Computed values

monoclinic hafnium oxide, Ti–Si defect pair (Ti_Hf–Si_Hf), charge +1, spin 1/2, about C1 symmetry, nucleus: Ti with 6 O at 1.81 to 2.28 Å, part of the defect, 3.16 Å from the atom with the most spin
functional: HSE
remark: transition-metal guests' couplings missed their lab check; a lower, rearranged state exists
principal ⁴⁷Ti hyperfine value (smallest in size): -0.01 MHz
principal ⁴⁷Ti hyperfine value (middle in size): 0.26 MHz
principal ⁴⁷Ti hyperfine value (largest in size): 0.27 MHz
core-polarization part of the isotropic ⁴⁷Ti hyperfine coupling: -0.03 MHz